Calculated properties

[r²SCAN] N3NbZr3 (space group Cmcm, #63): volume = 13.3 Å³ per atom
[r²SCAN+SOC] Cs2In9Rb (space group I-4m2, #119): valence spin splitting = 55 meV, conduction spin splitting = 21 meV